Simulation summary

| crystal | space group | functional | result |
|---|---|---|---|
| CdCu2GeSTe3 | Cm | r²SCAN+rVV10 shifted to the HSE06 gap | refractive index at 589 nm at 19° to the c axis 3.24; index of refraction along b at a wavelength of 589 nm 3.28; refractive index n at 54° from [100] (λ = 589 nm) 3.52 |
| AlV6W5 | Immm | r2SCAN meta-GGA | stiffness coefficient c11 362 GPa; stiffness coefficient c12 172 GPa; stiffness coefficient c13 184 GPa; stiffness coefficient c22 386 GPa; stiffness coefficient c23 171 GPa; stiffness coefficient c33 354 GPa |
| C10H17IO5 | P21 | r²SCAN+rVV10 | closest H–O contact distance 0.98 Å; closest C–H contact distance 1.09 Å; closest C–O contact distance 1.41 Å; closest C–I contact distance 2.15 Å |
| Ag2F6Sr | P2_1/m | HSE06 hybrid DFT | calculated bandgap 2.88 eV |
| B2Ni8Pt | C2/m | r2SCAN meta-GGA | worst-axis ρ_0λ 15.5 ×10⁻¹⁶ Ω m²; transport spin polarization 20 % |
| NiPd4Pt2 | Cmmm | r2SCAN meta-GGA | Ni-site V_zz 3.18 ×10²¹ V/m²; Ni-site field-gradient asymmetry parameter 0.17; modulus of the nickel nuclear quadrupole coupling e²Qq/h 12.5 MHz; highest NQR transition frequency for Ni 6.26 MHz |
| CaIn4 | Imma | r2SCAN meta-GGA | DOS at the Fermi level 0.44 per eV per atom |
| K3Na2O6Re | C2/m | r2SCAN meta-GGA | modulus of the rhenium nuclear quadrupole coupling e²Qq/h 85.5 MHz; highest NQR transition frequency for Re 25.6 MHz |
| Ba2Ga5InSr3 | P-6m2 | r2SCAN meta-GGA | bulk elastic modulus 34 GPa |
| AgAlLa | C2/m | r2SCAN meta-GGA | mean Bader atomic volume of lanthanum 24.2 Å^3; mean Bader atomic volume of silver 27.4 Å^3; mean Bader atomic volume of aluminum 21.5 Å^3 |
| Ge2NiZr6 | P-62m | r2SCAN meta-GGA | atomic volume 19.7 Å³ per atom |
| Ba4N2IBr | R-3m | r²SCAN+rVV10 | electron effective mass m_n* (density of states) 1.4 mₑ; 300 K effective density of conduction-band states N_C 4e+19 per cm³; ΔE to next CB 0.22 eV; hole mass 2.0 mₑ; hole DOS effective mass 4.8 mₑ; effective DOS N_v (T = 300 K) 2.6e+20 per cm³ |
| Ba2UMg2As4 | C2/m | r²SCAN+rVV10 | E_form -1.18 eV/atom |
| H2O6P2Pu | P-3m1 | r²SCAN+rVV10 | E_hull 88 meV per atom; E_coh per atom 5.18 eV/atom; density 4.55 g/cm3; spin-orbit-corrected formation energy per atom -2.237 eV/atom |
| YScFe4 | F-43m | r2SCAN meta-GGA | mean Bader atomic volume of yttrium 14.8 Å^3; mean Bader atomic volume of scandium 11.6 Å^3; mean Bader atomic volume of iron 16.8 Å^3 |
| F4KMoNaO2 | P4/nmm | r²SCAN shifted to the HSE06 gap | n(0) 1.66; high-frequency relative permittivity 2.77; n at 589 nm 1.70; Δn(λ → ∞) 0.420; 589 nm birefringence 0.477; Abbe number 23 |
| B2NbO6Sr | P-1 | r2SCAN meta-GGA | site-averaged Nb spin moment (incl. induced contributions) 1 μB |
| NbPdPtAl | P4mm | r2SCAN meta-GGA | ε″ (interband, 0.5 eV) 61; ε″ (interband, 0.75 eV) 34; ε″ (interband, 1 eV) 27; ε″ (interband, 1.25 eV) 24; ε″ (interband, 1.5 eV) 22; ε″ (interband, 2 eV) 15 |
| Ba3NpF10 | Cmcm | r²SCAN+U | magnetisation μ_0M 0.15 T |
| ClFeO2 | P2/c | r²SCAN+U | atomic volume 12.5 Å³ per atom |
| C12H11NO3 | P-1 | r²SCAN+rVV10 | N-site V_zz -8.08 ×10²¹ V/m²; N-site field-gradient asymmetry parameter 0.08; modulus of the nitrogen nuclear quadrupole coupling e²Qq/h 3.99 MHz; highest NQR transition frequency for N 3.08 MHz |
| CaCd5Cl12 | C2/m | HSE06 hybrid DFT | calculated E_g (with SOC) 5.09 eV |
| CaCu3Si2 | C2/m | r2SCAN meta-GGA | atomic volume 15.7 Å³ per atom |
| HfSc14Zr | Amm2 | r2SCAN meta-GGA | E_form 0.01 eV/atom |